Simulation summary

harmonic transition-state theory on r2SCAN+rVV10//rev-vdW-DF2 run on (CH₃)₂NNH₂* → CH₃N(CH₂)NH₂* + H* step on an Ru(0001) slab with 3.1 Me-amd per nm² already adsorbed, 1.59 nm² cell, Me-amd: N,N'-dimethylacetamidinate (remark: the same calculation in rev-vdW-DF2 missed its lab check on clean surfaces' barriers; any barrier to entering the layer is left out; may be too fast, as any rise to the separated fragments isn't counted) finished: log10 of the reaction probability per collision from the gas (300 °C, if the layer doesn't block it) = -3.8
HSE06 run on wurtzite AlN, substitutional nickel impurity at the aluminum site (NiAl), charge 0, spin 3/2, about C3v symmetry, nucleus: N with 4 Al at 1.89 to 1.90 Å, 4.78 Å from the atom with the most spin, mean of 9 alike finished: isotropic ¹⁴N hyperfine coupling a = 0.44 MHz, axial ¹⁴N hyperfine coupling b (A∥ = a + 2b) = 0.20 MHz, quadrupole coupling eQVzz/h of ¹⁴N = -0.02 MHz, net spin on the atom (in its Voronoi cell) = 0.008 electrons, net s spin on the atom (in its PAW sphere) = 0.001 electrons, net p spin on the atom (in its PAW sphere) = 0.006 electrons